First-principles data

r2SCAN+U predicts that Ca$_{2}$NbO$_{6}$V (P2$_{1}$/c) has a bulk modulus of 177 GPa. r²SCAN gives Mn2Co5Sn (Amm2) a bulk modulus of 177 GPa. r²SCAN predicts that Al$_{6}$Fe$_{2}$LiPd$_{3}$ (P4mm) has a bulk modulus of 131 GPa. r²SCAN predicts that CoRu$_{5}$ (P$\bar{6}$m2) has a bulk modulus of 306 GPa. r2SCAN+U predicts that FeO$_{4}$Os (P$\bar{4}$2$_{1}$m) has a bulk modulus of 230 GPa. r2SCAN+rVV10 predicts that SbSn$_{2}$Tl (Pmmn) has a bulk modulus of 38 GPa. r2SCAN+rVV10 predicts that B4O5S (P1) has a bulk modulus of 25 GPa. r²SCAN predicts that Cs$_{3}$F$_{8}$Re (I4/mmm) has a bulk modulus of 32 GPa.